{"compound": "alpha-Al2O3", "system": "Sn_Al defect, charge +1, no free-carrier scattering, 1e20 defects/cm³, averaged over directions", "method": "PBEsol (partly with r²SCAN force constants) + T-matrix and Boltzmann transport", "remark": "the same calculation in r2SCAN missed its lab check on dopants that give free carriers; the defect's scattering is probably a little low", "LTC at 300 K with the defect modelled solely by changes in interatomic force constants [W/m·K]": 33.9}
{"compound": "beta-Si3N4", "system": "Na_Si defect, charge -3, no free-carrier scattering, averaged over directions", "method": "r²SCAN + T-matrix and Boltzmann transport", "remark": "this method missed its lab check on dopants that give free carriers; the defect's scattering is probably a little low; this method makes the pure crystal's conductivity far too high", "lattice contribution to the thermal conductivity at 300 K with 1 × 10¹⁷ defects per cm³ [W/m·K]": 204, "lattice component of the thermal conductivity at 300 K with 1 × 10¹⁸ defects per cm³ [W/m·K]": 195, "lattice thermal conductivity at 300 K for a defect concentration of 1 × 10¹⁹ cm⁻³ [W/m·K]": 147, "phonon thermal conductivity at 300 K and a defect density of 1 × 10²⁰ cm⁻³ [W/m·K]": 65.2}
{"compound": "rhombohedral ZnInGaO4", "space_group": "R3m, no. 160", "system": "Fe_i defect, ordered model, charge +3, 5 unpaired electrons, no free-carrier scattering, averaged over directions", "method": "PBEsol (partly with r²SCAN force constants) + T-matrix and Boltzmann transport", "remark": "the same calculation in r2SCAN missed its lab check on dopants that give free carriers; the defect's scattering is probably a little low; leaves out scattering by the defect's spin or reorientation; the real, disordered material conducts heat much less well", "lattice contribution to the thermal conductivity at 300 K with 1 × 10¹⁷ defects per cm³ [W/m·K]": 23.2, "lattice component of the thermal conductivity at 300 K with 1 × 10¹⁸ defects per cm³ [W/m·K]": 23.0, "lattice thermal conductivity at 300 K for a defect concentration of 1 × 10¹⁹ cm⁻³ [W/m·K]": 21.3, "phonon thermal conductivity at 300 K and a defect density of 1 × 10²⁰ cm⁻³ [W/m·K]": 15.0, "lattice thermal conductivity at 300 K for a defect concentration of 1 × 10²¹ cm⁻³ [W/m·K]": 7.49}
{"compound": "zinc-blende SiC", "system": "Y_Si defect, charge -1, no free-carrier scattering, 1e20 defects/cm³", "method": "r²SCAN + T-matrix and Boltzmann transport", "remark": "this method missed its lab check on dopants that give free carriers; the defect's scattering is probably a little low; may not be converged in the phonon mesh", "lattice thermal conductivity (T = 300 K, boundary mean free path Λ_b = 20 nm) [W/m·K]": 30.0, "lattice thermal conductivity (T = 300 K, boundary mean free path Λ_b = 100 nm) [W/m·K]": 64.4, "lattice thermal conductivity (T = 300 K, boundary mean free path Λ_b = 1000 nm) [W/m·K]": 99.6}
{"compound": "MgO", "system": "Hf_Mg defect, charge +2, no free-carrier scattering, 1e20 defects/cm³", "method": "r²SCAN + T-matrix and Boltzmann transport", "remark": "this method missed its lab check on dopants that give free carriers; the defect's scattering is probably a little low", "lattice thermal conductivity (T = 300 K, boundary mean free path Λ_b = 20 nm) [W/m·K]": 15.7, "lattice thermal conductivity (T = 300 K, boundary mean free path Λ_b = 100 nm) [W/m·K]": 23.1, "lattice thermal conductivity (T = 300 K, boundary mean free path Λ_b = 1000 nm) [W/m·K]": 29.3}
{"compound": "AlN", "system": "Ce_Al defect, charge +1, no free-carrier scattering, 1e20 defects/cm³", "method": "r²SCAN + T-matrix and Boltzmann transport", "remark": "this method missed its lab check on dopants that give free carriers; the defect's scattering is probably a little low", "in-plane (⊥ c) lattice thermal conductivity at 300 K [W/m·K]": 108, "lattice thermal conductivity along the c axis at 300 K [W/m·K]": 113}
{"compound": "rutile SnO2", "space_group": "P42/mnm", "system": "Ca on Sn's site, charge -2, no free-carrier scattering, 1e20 defects/cm³", "method": "HSE06 (partly with r²SCAN force constants) + T-matrix and Boltzmann transport", "remark": "the same calculation in r2SCAN missed its lab check on dopants that give free carriers; the defect's scattering is probably a little low", "in-plane (⊥ c) lattice thermal conductivity at 300 K [W/m·K]": 33.9, "lattice thermal conductivity along the c axis at 300 K [W/m·K]": 47.2}
{"compound": "α-Ga2O3", "space_group": "R-3c, no. 167", "system": "Fe_Ga defect, neutral, 5 unpaired electrons, 1e20 defects/cm³", "method": "r²SCAN + T-matrix and Boltzmann transport", "remark": "this method missed its lab check; leaves out scattering by the defect's spin or reorientation", "in-plane (⊥ c) lattice thermal conductivity at 300 K [W/m·K]": 16.0, "lattice thermal conductivity along the c axis at 300 K [W/m·K]": 16.9}